Calculated properties

crystal & space group & system & method & volume [Å³ per atom] \\
\hline
AgPt & P4/mmm & 1 + 1 superlattice & GGA-PBEsol & 15.7 \\